First-principles data

1. Li7TaO6 [R3, rhombohedral], +2.4% biaxial (0001) strain at constant perpendicular cell length: r²SCAN+rVV10+SOC strain energy 7.344 meV per atom, average in-plane stress (tensile positive) 5.102 GPa